Simulation summary

1. p(2×1)-O/Mo(110) (0.5 ML, threefold hollow), surface Mo atom (bonded to 2 O and 10 Mo, and to O and C of the adsorbate; 1.1 Å below the adsorbate-free surface's top heavy atom) beside reacted tricarbonyl(1,3-cyclohexadiene)ruthenium (split into C8H8O2Ru (on Mo and O) and CO (on Mo)), at a coverage of 0.89/nm²: PBEsol ΔSCF on r2SCAN+rVV10 geometries (remark: its lab check passed, but had no case like this; other products may be lower) Mo 3d5/2 core-level binding energy (CLBE, Fermi-level reference, aligned to one measured peak) 228.34 eV, Mo 3d5/2 binding energy shift relative to the substrate peak 0.44 eV